Simulation summary

Ca3MnSc3Se8 in R-3m, rhombohedral; r²SCAN; minimum scandium–selenium bond distance d_min 2.73 Å; minimum manganese–selenium bond distance d_min 2.75 Å; minimum calcium–selenium bond distance d_min 2.90 Å